Computed values

Formula, Symmetry, System, Method, Remark, Result
Ru3 W1, "I4/mmm, tetragonal", "(100)-oriented surface, t_film = 9.5 Å", DFT-HSE06, doubtful: it includes the strain energy of another functional's geometry, surface energy γ 3.41 J m⁻²
Pd1 Si1 Ti1, "P-62m, hexagonal", "(10-10)-oriented surface, t_film = 9.2 Å", r2SCAN+SOC, -, surface energy γ 2.16 J m⁻²
As8 Ba7 Ge4 Sr1, "P1, triclinic", -, DFT-HSE06, -, median photon energy hν for optical transitions 3.685 eV
disodium diselenide, "P63/mmc, hexagonal", "As(Se) center, 1-in-16 replacement", r2SCAN+D4, doubtful: it includes the strain energy of another functional's geometry, substitutional energy 1.69 eV